Simulation summary

orthorhombic CaAgGe₂ (Pnma), Hf_Ca center, substituted fraction x = 1/8 by GAM (remark: doubtful: it includes the strain energy of another functional's geometry) -> substitution energy E_sub 1.57 eV
orthorhombic Ta₅Mo₃ (Pmm2), Nb_Mo center (next to 2 Mo and 6 Ta), substituted fraction x = 1/12 by optB88-vdW (remark: doubtful: it includes the strain energy of another functional's geometry) -> substitution energy E_sub 0.36 eV
trigonal Ca₃PtGa₃Sn₂ (P31m), Zn_Sn center, substituted fraction x = 1/6 by DFT (r2SCAN) -> substitution energy E_sub 0.69 eV
cubic YB₆ (Pm-3m), Pt_Y center, substituted fraction x = 1/4 by DFT (r2SCAN) -> substitution energy E_sub 4.73 eV